Simulation summary

## a-In-Ga-O (cation ratio In:Ga = 2:1), O atom (bonded to 4 In; 3.26 Å from the defect) at an O vacancy holding two H (charge 0; as two H on metals; the missing O was bonded to 4 In; nearest metals In at 2.2 Å, In at 2.2 Å, In at 2.3 Å, In at 2.4 Å and Ga at 3.7 Å)
DFT-r2SCAN results
remark: such values missed their lab check; a learned potential made the glass
quadrupole coupling C_Q of ¹⁷O: 2.11 MHz
field-gradient asymmetry η: 0.64